compound  space group  system  functional  theoretical energy band gap [eV]
PbAgTeF  P4/nmm  -  MVS  1.5
ScRbO2  P6_3/mmc  external pressure of 4.5 GPa  GW (G0W0@r2SCAN)  5.6
Hg5CdTe6  P3m1  uniaxially strained by +1.6% along [0001], zero transverse strain  optB88-vdW  0.0
ZnPt6Sb  Fm-3m  -  GGA-PBEsol  0.0
antiperovskite SnSr3O  Pm-3m  -  HSE  0.2
Lu2Pd2PBiO2  P4mm  cell parameters taken from La2Pd2PBiO2  mBEEF  0.0
NaLiTa2S4  P-3m1  -  DD-PBE0  1.0
HgTl2PbBr4  C2/m  -2.25% biaxial strain in the (010) plane, other dimensions held  SCAN0  3.2